{"formula": "Mo3S5Te", "case": "sheet, +0.5% biaxial strain in its plane", "xc": "DFT-PBEsol", "hole mass (harmonic mean over directions) [m_e]": 0.647, "energy relative to the unstrained cell [meV/atom]": 0.599, "mean in-plane stress, positive in tension [N/m]": 0.776}
{"formula": "Sn₅CdO₆", "sg": "Pm", "xc": "rVV10", "hole mass (harmonic mean over directions) [m_e]": 1.290}
{"formula": "titanium orthosilicate", "sg": "F-43m", "case": "at 2 GPa", "xc": "WC", "remark": "doubtful", "hole mass (harmonic mean over directions) [m_e]": 1.631}
{"formula": "SnZrSr₂O₆", "sg": "Pmm2", "case": "at 6 GPa", "xc": "DFT-PBEsol", "remark": "doubtful", "hole mass (harmonic mean over directions) [m_e]": 1.264}
{"formula": "Ga₃In₉Se₆TeS₅", "sg": "P31m", "case": "-3% biaxial strain in the (0001) plane, other dimensions held", "xc": "PBEsol+D3(BJ)", "hole mass (harmonic mean over directions) [m_e]": 0.263}
{"formula": "ordered Ge₀.₅Si₂.₅N₄", "sg": "I-4", "case": "+2% biaxial strain in the (110) plane, other dimensions held", "xc": "GFN1-xTB (tight binding)", "remark": "doubtful", "hole mass (harmonic mean over directions) [m_e]": 2.181}
{"formula": "Mg2ZrSiO6", "sg": "R3", "xc": "DFT-r2SCAN", "remark": "doubtful", "hole mass (harmonic mean over directions) [m_e]": 2.492}
{"formula": "YGa3O6", "sg": "R3", "case": "-2% biaxial strain in the (0001) plane", "xc": "r2SCAN+D3(BJ)-ATM", "remark": "doubtful", "hole mass (harmonic mean over directions) [m_e]": 2.595}
{"formula": "SnSrHf2O6", "sg": "Pmm2", "xc": "DFT-PBEsol", "remark": "doubtful", "hole mass (harmonic mean over directions) [m_e]": 1.351}
{"formula": "Al₂GaInO₆", "sg": "R3", "xc": "PW91", "hole mass (harmonic mean over directions) [m_e]": 1.829}
{"formula": "CdZnH2F2", "sg": "Cmmm", "xc": "DFT-PBEsol", "remark": "doubtful", "hole mass (harmonic mean over directions) [m_e]": 0.559}
{"formula": "Zn₅HgTe₆", "sg": "Cm", "case": "-2% biaxial strain in the (100) plane", "xc": "DFT (LDA)", "hole mass (harmonic mean over directions) [m_e]": 0.158}